r²SCAN run on a-InGaZnO (In:Ga:Zn = 3:2:1), O atom (bonded to 2 In and 1 Zn; to 2 In and 2 Zn without the defect; 2.52 Å from the defect) at interstitial H (charge -1; as H on metal; nearest metals Zn at 1.8 Å, In at 1.8 Å, In at 2.7 Å, Zn at 3.3 Å and Zn at 3.3 Å) (remark: not checked against measurements; a learned potential made the glass; usually not the lowest form at this charge; without the cell's charged background, about 0.2 eV higher per unit of positive charge; with the core hole its sign may differ) finished: initial-state O 1s core-level shift (CLS) from the mean O binding energy in the defect-free film = -0.55 eV, ΔEB(O 1s, initial state) with respect to the same site in the defect-free cell = -0.32 eV
r²SCAN ΔSCF on r²SCAN+rVV10 geometries run on bare monoclinic HfO2(001), F atom (in ClF; bonded to Cl) of reacted ClF3 (split into ClF (on O) and 2 × F (on Hf)), coverage 0.95 per nm² (remark: not checked against measurements; the surface is metastable, as it has a lower form; other products may be lower) finished: initial-state contribution to the F 1s core-level shift relative to F bonded to Cl in gaseous ClF3, a mean over 3 such atoms = -1.00 eV
PW6B95-D3(BJ)//ωB97X-D3(BJ) run on product adduct in the gas-phase ligand-exchange reaction of Ga(C2H5)F2 with Zn(C2H5)2 to give Ga(C2H5)2F and Zn(C2H5)F, singlet (remark: not checked against measurements) finished: relative enthalpy at 298 K (vs. separated reactants) = -164.4 kJ mol⁻¹
RPBE + defect scattering theory run on RhSi (space group P2_13, cubic), one excess Si atom, having taken the site of one Rh, which it pushed off (remark: not checked against measurements; only the initial slope, as a whole at.% may add far less; may not be converged with the cell's size; a host atom left its site as it relaxed) finished: specific residual resistivity (dilute limit) = 549 μΩ cm per at.%
optB88-vdW//rev-vdW-DF2 run on CH3CHI adsorbed on Ru(0001) precovered with 2.5 acac per nm², 1.59 nm² cell, acac: acetylacetonate (remark: the same calculation in rev-vdW-DF2 missed its lab check on clean surfaces; the clean surface's cell may differ in width) finished: shift in adsorption energy vs. the clean surface (positive if weaker) = -0.92 eV
r²SCAN ΔSCF on r²SCAN+rVV10 geometries run on dried amorphous SiO2, with strained, exposed Si and 1.4 free OH per nm², C atom (bonded to 2 H and 2 C; one of 2 alike) of intact adsorbed BuNH2, coverage 0.69 per nm² (remark: not checked against measurements; one small patch, and a learned potential made the glass; the surface is metastable, as it has a lower form) finished: core-level C 1s binding-energy shift (relative to C bonded to 2 H and 2 C in gaseous BuNH2, a mean over 2 such atoms) = 0.36 eV, initial-state part of the C 1s shift (relative to C bonded to 2 H and 2 C in gaseous BuNH2, a mean over 2 such atoms) = 1.01 eV, final-state (screening) part of the C 1s shift (relative to C bonded to 2 H and 2 C in gaseous BuNH2, a mean over 2 such atoms) = -0.65 eV
HSE06 run on zinc-blende GaP, Ni on the Ga site (NiGa), net spin 3 μB at charge 0 and 2 μB at charge -1 (remark: such values missed their lab check) finished: free-to-bound emission linewidth at 0 K (electron capture in charge state 0) = 0.15 eV
r²SCAN+rVV10 run on molybdite (MoO3), interstitial Ar (Ar_i) finished: shortest Ar–O separation, defect charge +2 = 2.39 Å, shortest Ar–O separation, defect charge 0 = 2.56 Å
r²SCAN-D4//ωB97X-D3(BJ) run on prereaction complex for the ligand exchange Ta(CH3)3Cl2(g) + GeH4(g) → TaH(CH3)3Cl(g) + GeH3Cl(g), singlet (remark: not checked against measurements) finished: relative enthalpy at 298 K (vs. separated reactants) = -3.1 kJ mol⁻¹
r²SCAN+rVV10 run on Hf0.5Zr0.5O2:Ho (12.5 cat%) in the monoclinic P21/c phase with compensating V_O on 3.12% of sites, stress-free, one quasi-random Hf14Zr14Ho4O62 cell finished: ⟨ε^S⟩, static relative permittivity = 18.1, lowest principal clamped static permittivity ε^S = 15.6, median principal value of the static relative permittivity tensor, constant strain = 18.6, largest eigenvalue of the static dielectric tensor at fixed strain = 20.2
r²SCAN run on amorphous Ga-Zn oxide (Ga:Zn = 2:1), Zn atom (neighbours O at 1.93, 1.94, 2.21 and 2.34 Å; H at 1.75 Å; nearest metal Ga at 2.85 Å; 1.75 Å from the defect) at an O vacancy holding two H (charge +1; as H2; the missing O was bonded to 2 Ga and 2 Zn; nearest metals Ga at 2.2 Å, Ga at 2.3 Å, Zn at 2.3 Å, Zn at 2.4 Å and Zn at 3.4 Å) (remark: a learned potential made the glass; this form is never the stable one in HSE06) finished: s-orbital spin population in the atom's PAW sphere = 0.040 electrons, p-orbital spin population in the atom's PAW sphere = 0.031 electrons, nd↑ − nd↓ in the atom's PAW sphere = 0.016 electrons
r²SCAN run on amorphous In-Ga-Zn oxide (In:Ga:Zn = 1:4:1), O atom (bonded to 1 In and 2 Ga; 3.16 Å from the defect) at an O vacancy (charge +2; the missing O was bonded to 1 Ga and 2 Zn; nearest metals Ga at 2.2 Å, Zn at 2.4 Å, Zn at 2.6 Å, Ga at 3.2 Å and Ga at 3.5 Å) (remark: not checked against measurements; a learned potential made the glass; includes a lasting rearrangement of the glass; without the cell's charged background, about 0.2 eV higher per unit of positive charge; with the core hole its sign may differ) finished: initial-state O 1s core-level shift (CLS) from the mean O binding energy in the defect-free film = -0.02 eV, ΔEB(O 1s, initial state) with respect to the same site in the defect-free cell = 0.29 eV
rev-vdW-DF2 run on Al(dmap)Cl2 adsorbed on Al/Cu-terminated θ-CuAl2(101), dmap: 1-dimethylamino-2-propoxide finished: ΔZPE of adsorption = 0.01 eV, net charge of the adsorbed species by Bader analysis = -0.47 e, work function change upon adsorption at one adsorbate per 1.88 nm² = -0.79 eV, ω_max of the adsorbate (harmonic) = 3071 1/cm
r²SCAN run on a-InGaZnO (In:Ga:Zn = 2:1:2), In atom (neighbours O at 2.10, 2.14 and 2.17 Å; nearest metal Ga at 2.96 Å; 1.73 Å from the defect) with the most spin in its sphere at an O vacancy holding one H (charge 0; as H on metal; the missing O was bonded to 2 In and 1 Ga; nearest metals Ga at 1.6 Å, In at 1.7 Å, Ga at 3.3 Å, In at 3.4 Å and Zn at 3.5 Å) (remark: a learned potential made the glass; it may ionize in a larger cell; this form is never the stable one in HSE06) finished: s-orbital spin population in the atom's PAW sphere = 0.191 electrons, p-orbital spin population in the atom's PAW sphere = 0.090 electrons, nd↑ − nd↓ in the atom's PAW sphere = -0.002 electrons
PBEsol on rescaled r²SCAN geometries run on Cu2Al3 (space group P-3m1, trigonal), freestanding 1-nm-thick (0001)-oriented thin film, 10 atomic layers, both faces Al-terminated and cut 0.95 Å above the next Cu layer, 300 K, current along [1-100] (remark: not checked against measurements) finished: ballistic conductance per unit width = 10.4 G₀/nm, Sharvin conductance per unit area = 0.811 ×10¹⁵ S/m², ratio of ballistic conductance per cross-sectional area to that of the bulk = 1.37, electrical conductivity normalized to the bulk value for the same constant relaxation time = 1.18
r²SCAN with HSE06 band edges run on sphalerite ZnSe, Pb on the Zn site (PbZn) (remark: a further charge may be stable) finished: upper limit of the stable charge-state range = 2 e, lowest stable net charge = 0.00 e
HSE06 on r²SCAN geometries run on amorphous In-Ga-O with In:Ga = 1:2, Ga atom (neighbours O at 1.87, 1.88 and 1.95 Å; H at 2.19 Å; nearest metal Ga at 2.72 Å; 1.77 Å from the defect) with the most spin in its sphere at an O vacancy holding one H (charge 0; as H on metal; the missing O was bonded to 2 In and 2 Ga; nearest metals Ga at 1.8 Å, In at 2.0 Å, In at 2.3 Å, Ga at 2.5 Å and Ga at 3.7 Å) (remark: not checked against measurements; a learned potential made the glass; it may ionize in a larger cell; this method's Ga and In couplings were 30 to 70% too small in two measured radicals; the isotropic part lacks core polarization; this form is never the stable one in HSE06) finished: ⁶⁹Ga Fermi-contact hyperfine constant = 3888 MHz, ⁶⁹Ga principal hyperfine coupling (smallest in magnitude) = 3812 MHz, principal ⁶⁹Ga hyperfine coupling constant of intermediate magnitude = 3814 MHz, largest-magnitude principal value of the ⁶⁹Ga hyperfine tensor = 4039 MHz
r²SCAN + harmonic transition-state theory run on threefold-coordinated Ga atom with one dangling bond and three As neighbours, near the interface between Al2O3 and In0.5Ga0.5As(110), 0.8 Å into the In0.5Ga0.5As from interface 2, the lower (110) face of In0.5Ga0.5As against Al2O3, total charge 0, reaction: Ga-H → H in one of that atom's back bonds (remark: one path at one site in one model; the bonds that change differ from those named; only H's modes are counted; no tunnelling; not checked against measurements) finished: H/D KIE for the forward step at 125 °C = 1.8, H/D KIE for the forward step at 400 °C = 1.6, KIE (kH/kD) of the reverse reaction at 125 °C = 2.0, KIE (kH/kD) of the reverse reaction at 400 °C = 1.7
harmonic transition-state theory on rev-vdW-DF2 run on *CH3CHCH → *CH2CHCH + *H over Rh(100) (remark: this method missed its lab check on barriers) finished: log10(k1/s⁻¹), forward step, T = 200 °C = 10.6, log10(k1/s⁻¹), forward step, T = 300 °C = 11.0, log10(k1/s⁻¹), forward step, T = 400 °C = 11.2, log10 of the reverse rate constant in s⁻¹ at 300 °C, per site at unit coverages = 7.2
r²SCAN-D4//ωB97X-D3(BJ) run on reaction of SiH2IOCH3 with CH3OH to form SiH2(OCH3)2 and HI in the gas phase finished: enthalpy change of the reaction at 298 K = -25.2 kJ mol⁻¹
HSE06 on r²SCAN geometries run on GaN (space group P6_3mc, hexagonal), N interstitial at a threading edge dislocation, Burgers vector 1/3⟨11-20⟩, line along [0001], glide plane (1-100), core structure: 5/7 ring, one defect per 10.4 Å of line (remark: not checked against measurements) finished: most stable charge state at the dislocation core with the Fermi level 51% of the way up the gap = 1 e, (+1/0) transition level above the bulk valence band maximum for the defect at the dislocation core = 1.93 eV
B3LYP-D4/C-PCM with no outer waters run on aqueous [Ru(HO2)2(H2O)4]²⁺, octahedral, triplet, ligand bound by 2 O, protonated at O ×2; ligand, in any protonation state: peroxide (remark: a ligand is largely a radical, so the oxidation state is only formal) finished: internuclear distance between the most positively charged H and the O bonded to it = 0.975 Å, ZPE = 360.0 kJ mol⁻¹, coordination number of Ru = 6
rev-vdW-DF2 run on β-Si3N4(0001) with NH2 and NH coverages of 6.0 and 6.0 nm⁻², band of the antisymmetric C-H stretch of CH3 bonded to C (2 modes per cell) at the reacting site after the step N-H* + Si(nPr)(OMe)3 → N-Si(nPr)(OMe)2* + MeOH, 1.5 nm² cell (remark: such values missed their lab check in r2SCAN+rVV10; the product may have lower forms) finished: intensity-weighted mean harmonic frequency = 2992 1/cm
r²SCAN+rVV10 run on Ge(100)-(2×1):H (one H on each dimer atom) with 6.3 H per nm² replaced by F, reaction H(surface) + 1/2 F2(g) → F(surface) + 1/2 H2(g), 1.28 nm² cell (remark: this method missed its lab check on metals) finished: mean reaction energy between zero coverage and this coverage = -3.09 eV
r²SCAN with half a core hole run on amorphous In-Ga-O with In:Ga = 1:5, O atom (neighbours Ga at 1.84 Å (which has 4 O), Ga at 1.89 Å (4 O), In at 2.20 Å (5 O); 2.44 Å from the defect) at an O vacancy (charge +2; the missing O was bonded to 3 Ga; nearest metals Ga at 2.1 Å, Ga at 2.6 Å, Ga at 2.7 Å, Ga at 3.1 Å and Ga at 3.4 Å), 1 eV broadening, energy scale calibrated to ZnO's measured peak (remark: not checked against measurements; a learned potential made the glass; includes a lasting rearrangement of the glass) finished: peak absorption cross section at the oxygen K edge (1st peak out of 4) = 1.36 Mb, O K-edge XANES peak height (absolute cross section, 2nd of 4 peaks) = 1.03 Mb, O K-edge XANES peak cross-section (peak 3 of 4) = 0.73 Mb, σ_abs at the 4th of 4 O K-edge maxima = 0.46 Mb
optB88-vdW//rev-vdW-DF2 run on dissociation of one CH3CH(CH2)CH3 ligand from adsorbed Al(CH3CH(CH2)CH3)3, giving Al(CH3CH(CH2)CH3)2* and CH3CH(CH2)CH3*, on Al/Sc-terminated Al3Sc(111) at a Cl precoverage of 6.9 nm⁻², 2.03 nm² cell (remark: the same calculation in rev-vdW-DF2 missed its lab check on clean surfaces' barriers; the layer rearranges into a higher form than its reference, and a lower one may exist) finished: forward activation barrier from the adsorbed reactant = 0.82 eV
HISS run on H interstitial near the interface of SiO2 and Si0.75Ge0.25(001) strained to Si, 0.9 Å into the amorphous SiO2 from interface 2, bonded to 1 O at charge +1, bonded to 1 Si at charge -1 (remark: one site in one model; shallow levels aren't counted; its rebonding leaves an atom further out short of a bond; a lower state of another sort isn't counted) finished: q(EF = E_VBM), Si0.75Ge0.25 = 1 e, stable charge state for the Fermi level at the Si0.75Ge0.25 conduction band minimum = -1 e
DD-PBE0 on HSE06 geometries run on Si-I, Sb–Au complex (SbSi–AuSi), charge +1, spin 1/2, about Cs symmetry, nucleus: Si with 3 Si at 2.32 to 2.35 Å and 1 Au at 2.42 Å, with the most spin (remark: the ground state is unsure) finished: spin density integrated over the atom's Voronoi cell = 0.231 electrons
r²SCAN run on NbN (space group P-6m2), C trapped at a vacancy of N, C next to 6 Nb and 2 N (remark: rough, from a coarse k-mesh) finished: defect relaxation volume = 0.9 Å^3
HSE06 on r²SCAN+rVV10 geometries run on polar orthorhombic (Pca21) Hf0.5Zr0.5O2 with Ta on 12.5% of the cation sites and N on 6.25% of the anion sites, stress-free, one quasi-random Hf14Zr14Ta4O60N4 cell, uniform polarization reversal with oxygen crossing the cation planes, through Pbcm (remark: not checked against measurements) finished: barrier height for polarization switching = 160.2 meV per formula unit
HSE06 run on monoclinic ZrO2 (space group P21/c), F on O's site next to interstitial F, charge +1, spin 1/2, on the O site with 3 Zr at a mean 2.09 Å, about C1 symmetry, nucleus: Zr with 7 O at 2.05 to 2.27 Å, 3.53 Å from the atom with the most spin finished: ⁹¹Zr quadrupole coupling constant CQ = -19.7 MHz, EFG asymmetry parameter η = 0.19, spin density integrated over the atom's Voronoi cell = -0.001 electrons, atomic d spin population ρd (PAW sphere) = -0.001 electrons
r²SCAN + one-dimensional multiphonon theory with HSE06 coupling run on 2H-AlN, vanadium on the Al site, net spin 1 μB at charge +1 and 2 μB at charge 0 (remark: other routes probably dominate; such values missed their lab check badly, and real capture can be far faster) finished: electron trapping cross-section at room temperature, direct multiphonon mechanism, trap charge +1 before capture = 1.5e-24 cm²